sulvanite-type copper vanadium telluride, temperature: 300, bands: hse06, carriers: electrons, doping: 19 | strained cells' levels (r2SCAN, without spin-orbit coupling) | CBM deformation potential E_def: 1.3 eV
Cu3TaPdTe4 (space group P-43m), temperature: 300, bands: hse06, carriers: electrons, doping: 19 | strained cells' levels (r2SCAN, without spin-orbit coupling) | CBM deformation potential E_def: 2.3 eV